Computed values

G0W0@ωB97X-D3(BJ)//ωB97X-D3(BJ) gives gaseous P(NEt2)2(OH) (name: bis(diethylamino)(hydroxy)phosphine) (remark: not checked against measurements) a binding energy of occupied level 27, counted from the highest, with levels of like energy grouped of 28.2 eV and a binding energy of occupied level 28, counted from the highest, with levels of like energy grouped of 31.2 eV.